Simulation summary

1. 4H-SiC, Ta interstitial, M_tot = 1 μ_B at q = +4, M_tot = 0 μ_B at q = +3: DD-r²SCAN (remark: the same atoms are lower as another defect; an unsure charge correction) transition level above valence band (+4/+3) 0.40 eV, transition level below conduction band (+4/+3) 3.11 eV
2. ordered Hf₀.₅Zr₀.₅O₂ (P1̄, no. 2), Cr replacing Hf, ordered phase of the alloy: HSE06 hybrid DFT (remark: less sure for a partly filled d or f shell; the host's gap may be too narrow; this method missed its lab check) transition level above valence band (-1/-2) 4.47 eV, transition level below conduction band (-1/-2) 0.98 eV
3. ZnInGaO4 (R3m), interstitial Ar: r²SCAN with HSE06 band edges (remark: the carriers may be the host's own; a lower state may be missing; the host's gap may be too narrow; the carriers probably lie mostly on the host's atoms) transition level above valence band (+2/0) 1.91 eV, transition level below conduction band (+2/0) 1.12 eV
4. hexagonal GaN, Pd replacing Ga, M_tot = 2 μ_B at q = -1, M_tot = 1 μ_B at q = -2: r2SCAN meta-GGA (remark: one charge would lose its carrier to a band; this method missed its lab check) transition level above valence band (-1/-2) 2.53 eV, transition level below conduction band (-1/-2) -0.17 eV
5. Cl-for-S substitution in a suspended 2H Janus MoSSe monolayer: HSE06 hybrid DFT (remark: such values missed their lab check) transition level above valence band (+1/0) 1.36 eV, transition level below conduction band (+1/0) 0.75 eV, transition level relative to the vacuum level (+1/0) -4.71 eV, transition level above valence band (0/-1) 2.15 eV, transition level below conduction band (0/-1) -0.05 eV, transition level relative to the vacuum level (0/-1) -3.92 eV
6. an adatom of Pt on free-standing monolayer 2H-MoS2: rev-vdW-DF2 (remark: such values missed their lab check) transition level above valence band (+1/0) -0.24 eV, transition level below conduction band (+1/0) 1.96 eV, transition level relative to the vacuum level (+1/0) -6.40 eV, transition level above valence band (0/-1) 2.01 eV, transition level below conduction band (0/-1) -0.28 eV, transition level relative to the vacuum level (0/-1) -4.15 eV
7. extra Cd atom in organosilicate glass (SiCOH) with CH₂ as a quarter of its bridges, most stable site in each amorphous cell, cell-averaged: DD-PBE0 on r²SCAN geometries (remark: not checked against measurements; the glass is a bond-switching model) transition level above valence band (+2/+1) 2.91 eV, transition level above valence band (+1/0) 3.35 eV
8. N on O's site in amorphous In-Ga-Zn oxide (In:Ga:Zn = 2:1:1), at an O site originally bonded to Ga at 1.87 Å, In at 2.10 Å, In at 2.25 Å: HSE06 hybrid DFT (remark: a learned potential made the glass; not checked against measurements, and a related check on crystals missed; one site in one model) transition level above valence band (+1/-1) 1.76 eV
9. β-Ga₂O₃ (C2/m, no. 12), Cl interstitial: HSE06 hybrid DFT (remark: a lower state may be missing; the host's gap may be too narrow; this method missed its lab check) transition level above valence band (+1/-1) 2.83 eV, transition level below conduction band (+1/-1) 1.40 eV
10. As₂Se₃ (C2/m, no. 12), Sb replacing Se, 4i Wyckoff site, 3 As neighbours, mean distance 2.58 Å: r²SCAN+rVV10 with HSE06 band edges (remark: a charge may not be stable; this method missed its lab check) transition level above valence band (+3/+1) 0.25 eV, transition level below conduction band (+3/+1) 0.81 eV
11. α-quartz SiO₂, complex formed by As replacing Si and an O monovacancy, M_tot = 1 μ_B at q = 0, M_tot = 0 μ_B at q = -1: DD-r²SCAN transition level above valence band (0/-1) 7.35 eV, transition level below conduction band (0/-1) 3.23 eV
12. 2H-AlN, H interstitial, M_tot = 1 μ_B at q = 0, M_tot = 0 μ_B at q = -1: DD-r²SCAN (remark: one charge is never the lowest (negative U)) transition level above valence band (0/-1) 2.88 eV, transition level below conduction band (0/-1) 3.77 eV